First-principles data

PET-MAD-S 1.6 (machine-learned potential) gives a (0 0 1)-oriented surface of face-centered cubic Ir (9.7 Å film) a surface energy of 3.01 J/m^2. SevenNet-0 (machine-learned potential) predicts that a (10-10)-oriented surface of AgCaP in P-62m (18.3 Å film) has a surface energy of 0.78 J/m^2. PET-OMat-S (machine-learned potential) gives a (1 1 0)-oriented surface of CaNSr in P2/m (12.6 Å film) a surface energy of 0.37 J/m^2. GGA-PBE predicts that a (1 1 1)-oriented surface of fluorite-type NiSi2 (15.7 Å film) has a surface energy of 0.99 J/m^2. PET-OMAD-S (machine-learned potential) gives the (001) surface of K2NiF4-type Ba2RuO4 in I4/mmm (6.7 Å film) a surface energy of 0.44 J/m^2. r²SCAN gives a (1 0 0)-oriented surface of CoNi2Si6 in I4/mmm (3.8 Å film) (remark: doubtful: it includes the strain energy of another functional's geometry) a surface energy of 1.63 J/m^2. GGA-PBEsol predicts that a (1 0 0)-oriented surface of MnP-type CrP (5.3 Å film) (remark: doubtful) has a surface energy of 2.89 J/m^2. PET-OMat-S (machine-learned potential) gives a (1 0 0)-oriented surface of Ag2CoSn in P4/nmm (4.1 Å film) a surface energy of 0.85 J/m^2. MACE-MPA-0 (machine-learned potential) gives a (11-20)-oriented surface of GeMgO3 ilmenite (9.8 Å film) a surface energy of 1.30 J/m^2. PET-MAD-S 1.6 (machine-learned potential) predicts that a (10-10)-oriented surface of w-BN in P63mc (13.3 Å film) has a surface energy of 2.16 J/m^2. PET-MAD-S 1.6 (machine-learned potential) gives the (11-20) surface of Na3ClI2 in P-3m1 (6.6 Å film) a surface energy of 0.26 J/m^2. r²SCAN gives a (1 0 0)-oriented surface of Cr2In in I4/mmm (9.0 Å film) a surface energy of 1.86 J/m^2. WC predicts that the (110) surface of MnZn in Pm-3m (6.2 Å film) (remark: doubtful: it includes the strain energy of another functional's geometry) has a surface energy of 1.90 J/m^2. GGA-PBEsol gives a (11-20)-oriented surface of wurtzite InSb (4.7 Å film) (remark: doubtful: it includes the strain energy of another functional's geometry) a surface energy of 0.35 J/m^2. PET-OMAD-S (machine-learned potential) predicts that a (0 1 0)-oriented surface of C5HfTa2V2 in Immm (6.6 Å film) has a surface energy of 1.53 J/m^2. GGA-PBEsol gives a (0 1 0)-oriented surface of Cu3In2O6Y in C2/m (15.2 Å film) a surface energy of 0.87 J/m^2. PET-OMat-S (machine-learned potential) gives a (10-10)-oriented surface of CrMnSe2 in P-3m1 (9.9 Å film) (remark: not the ground state) a surface energy of 0.42 J/m^2. LAK predicts that a (0 0 1)-oriented surface of AsFeS in P21/c (10.7 Å film) (remark: doubtful: it includes the strain energy of another functional's geometry) has a surface energy of 1.02 J/m^2. GGA-PBE predicts that a (11-20)-oriented surface of CNbTa in P3m1 (7.8 Å film) has a surface energy of 3.22 J/m^2. PET-OMAD-S (machine-learned potential) predicts that a (0 1 0)-oriented surface of Mg2STe3Zn2 in Cm (6.4 Å film) has a surface energy of 0.33 J/m^2. PBE+D3 predicts that a (11-20)-oriented surface of AlCdInO4 in R3m (5.0 Å film) (remark: doubtful: it includes the strain energy of another functional's geometry) has a surface energy of 1.27 J/m^2. PET-OMat-S (machine-learned potential) predicts that a (1 0 0)-oriented surface of orthorhombic GeN2Zn in Pna21 (10.9 Å film) has a surface energy of 1.52 J/m^2. PET-OMat-S (machine-learned potential) predicts that a (0 1 0)-oriented surface of NbO5V in Cm (3.7 Å film) has a surface energy of 0.47 J/m^2. GGA-PBEsol predicts that a (0 1 0)-oriented surface of ordered TaAs0.5P0.5 in Imm2 (10.2 Å film) has a surface energy of 2.85 J/m^2. MACE-MPA-0 (machine-learned potential) gives a (1 0 0)-oriented surface of AlCu3In2O6 in C2/m (5.1 Å film) a surface energy of 1.32 J/m^2. r²SCAN predicts that a (0 1 0)-oriented surface of MoW5 in Cmmm (6.7 Å film) has a surface energy of 3.53 J/m^2. GGA-PBEsol predicts that the (110) surface of NaPb in P4/mmm (11.9 Å film) has a surface energy of 0.35 J/m^2. GGA-PBE gives the (001) surface of C54 TiSi2 in Fddd (8.6 Å film) a surface energy of 1.90 J/m^2. vdW-DF-cx predicts that the (10-10) surface of ZrTa2C3 in P-3m1 (11.0 Å film) (remark: doubtful: it includes the strain energy of another functional's geometry) has a surface energy of 4.17 J/m^2. PBE+D3(BJ) predicts that the (0001) surface of A-type Lu2O3 in P-3m1 (5.7 Å film) (remark: doubtful: it includes the strain energy of another functional's geometry) has a surface energy of 1.01 J/m^2. GGA-PBE predicts that the (11-20) surface of CuPt-ordered InGaAs2 in R3m (6.2 Å film) (remark: doubtful: it includes the strain energy of another functional's geometry) has a surface energy of 0.51 J/m^2. LAK gives a (1 0 0)-oriented surface of GaPRu2 in P21 (4.8 Å film) (remark: doubtful: it includes the strain energy of another functional's geometry) a surface energy of 1.20 J/m^2.